ωB97X-D3(BJ) predicts that the gas-phase reaction HF + cyclo[OSiH2OSiH2] → HOSiH2OSiH2F (second reactant: a molecular model of a siloxane ring of two Si; surface modeled: silica) has a Hirshfeld charge of the reaction-site Si atom in the product of 0.50 e. ωB97X-D3(BJ) predicts that the gas-phase reaction NH3 + Si(O)(OSiH3)2 → Si(OH)(NH2)(OSiH3)2 (second reactant: a molecular model of a silanone, which is an Si=O; surface modeled: silica) has a Hirshfeld charge of the reaction-site Si atom in the product of 0.57 e.